First-principles data

| crystal | case | method | remark | result |
|---|---|---|---|---|
| substitutional Bi on the Ni site in amorphous Ni60Nb40 | sample mean, one value per site | r2SCAN meta-GGA | not checked against measurements; a learned potential made the glass; only 1 site gave a value; sites were chosen for an easy hop of the host's atom | binding energy to a neighboring Ni vacancy (positive = attractive) 0.49 eV; migration barrier into a neighboring Ni vacancy 0.18 eV |
| substitutional Y on the Ni site in amorphous Ni50Ta50 | sample mean, one value per site | RPBE on r2SCAN geometries | not checked against measurements; a learned potential made the glass; some hops differ from the host atom's; only 1 site gave a value; sites were chosen for an easy hop of the host's atom | binding energy to a neighboring Ni vacancy (positive = attractive) 0.09 eV |